Simulation summary

We ran r2SCAN on Fe4CuAl5 [P4/m] and found that its magnetization M is 0.00 Bohr magnetons per atom.